First-principles data

Task: estimate the r2SCAN+SOC result for cadmium at the aluminum position (CdAl) in Pt$_{4}$Pd$_{3}$Al (C2/m, monoclinic) (1 in 4).
Answer: N(E) within ~0.4 eV of E$_{F}$ 0.955 states/eV per atom

Q: What does r²SCAN give for Ir$_{3}$Rh$_{2}$Cu$_{2}$ (Imm2, orthorhombic)?
A: The volume per atom is 13 Å^3/atom.

Task: estimate the PBEsol result for MgPd$_{5}$Ag$_{4}$ (P4/mmm, tetragonal).
Answer: N(E) within ~0.2 eV of E$_{F}$ 0.289 states/eV per atom

Q: What does r²SCAN give for chromium at the aluminum position (CrAl) in A15 triniobium aluminide (1 in 16)?
A: The N(E) within ~0.4 eV of E$_{F}$ is 1.152 states/eV per atom.

Q: What does PBEsol give for a neutral N vacancy (next to 3 Hf, 1 Nb and 2 Zr) in Hf2ZrNbN4 (I-4m2) (32-atom cell, from the pure elements) (remark: doubtful)?
A: The defect formation energy is 3.0 eV.

Task: estimate the r²SCAN result for lutetium at the manganese position (LuMn) in manganese monoboride (Cmcm, orthorhombic) (12.5% Lu).
Answer: N(E) within ~0.4 eV of E$_{F}$ 0.410 states/eV per atom, spin polarisation near the Fermi level 3.88 %, total spin magnetic moment of the cell 14.71 μB and maximum local spin moment 2.480 μB

Q: What does r²SCAN give for HfZrNb2N4 (P3m1)?
A: The N(E) within ~0.4 eV of E$_{F}$ is 0.258 states/eV per atom.

Q: What does r²SCAN give for Sr substituting for Mg in wolframite-type MgWO4 (P2/c) (12.5% Sr) (remark: doubtful: the cell isn't fully relaxed)?
A: The computed widest band gap in the vicinity of the Fermi level is 3.803 eV and the computed energy gap between occupied and unoccupied states is 3.803 eV.
Experimentally, undoped MgWO4 (wolframite, P2/c) has a band gap of 4.06 eV (direct, optical absorption).

Task: estimate the HSE06 result for Sn$_{2}$Ge$_{5}$C (Pm, monoclinic).
Answer: N(E) within ~0.4 eV of E$_{F}$ 0.089 states/eV per atom

Q: What does r²SCAN give for CaAlSi (I4$_{1}$md, tetragonal)?
A: The incompressibility is 65 GPa.

Q: What does BEEF-vdW give for SrH2S2 (P-3m1)?
A: The volume per atom is 24 Å^3/atom.

Q: What does PBEsol give for a neutral H interstitial in V5Ga3 (I-4m2) (32-atom cell)?
A: The N(E) within ~0.4 eV of E$_{F}$ is 0.748 states/eV per atom.